- CoAl3 (space group P4/mmm): DFT (LDA) B<sub>0</sub> 114 GPa